Calculated properties

- HF on the (0001) face of hydroxylated hexagonal La$_2$O$_3$ with 10.0 OH/nm², coverage 0.83 per nm², reacted: split into F (on La) and H (on O), 1 F-H bond opened: HSE06-D3//r2SCAN+rVV10 (remark: not checked against measurements; one of several forms of this termination; the surface is metastable, as it has a lower form; other products may be lower) reactive adsorption energy E$_{ads}$ vs. gas-phase adsorbate (more negative = stronger binding) -1.67 eV
- Si, interstitial carbon atom (C$_{\mathrm{i}}$), 1 × 10²⁰ cm⁻³ defects in the +1 charge state, 1 unpaired electron each, excluding scattering by free carriers: PBEsol (partly with r2SCAN force constants) + T-matrix and Boltzmann transport (remark: the same calculation in r2SCAN missed its lab check on dopants that give free carriers; leaves out scattering by the defect's spin or reorientation; from a small supercell, whose images affect the defect strongly) lattice thermal conductivity (T = 300 K, boundary mean free path Λ$_b$ = 20 nm) 11.5 W/m-K, lattice thermal conductivity (T = 300 K, boundary mean free path Λ$_b$ = 100 nm) 20.6 W/m-K, lattice thermal conductivity (T = 300 K, boundary mean free path Λ$_b$ = 1000 nm) 30.5 W/m-K
- TiSi$_2$ (Fddd), Ga in solid solution, chemical potentials bounded by the elemental phases or spontaneous vacancy formation, competing compounds not considered: RPBE on r2SCAN geometries (remark: the same calculation in r2SCAN missed its lab check) Ti-rich equilibrium activation enthalpy of diffusion via V_Si, with its most stable site as the zero of energy 2.09 eV, Q (V_Si mechanism, equilibrium, Si-rich, from the most stable site) 2.87 eV
- α-cristobalite SiO2(101) with 4.9 single silanols per nm², then modified (added HCl: 1.2 per nm²), recoil ejection of Cl from the surface, kick along the outward normal to the Cl atom, which has no covalent bonds to the surface and is outermost, 1.63 nm² cell at 0 K: r2SCAN+rVV10 on r2SCAN geometries (remark: not checked against measurements; it's an ion on the surface but leaves neutral, so this includes moving an electron) ΔE for removal of neutral Cl to infinity (all atoms frozen) 5.70 eV